Computed values

| crystal | system | functional | remark | mean ICOHP of the intact back bonds to Ge before the modification (surface Ge bonded to 1 Cl of the added atoms) [eV] | mean ICOHP of the intact back bonds to Ge after the modification (surface Ge bonded to 1 Cl of the added atoms) [eV] |
|---|---|---|---|---|---|
| H-terminated Ge(100)-(2×1), one H per dimer atom, after substituting Cl for 0.8 H per nm² | 1.28 nm² surface cell | r2SCAN+rVV10 | from a provisional projection | -5.08 | -5.04 |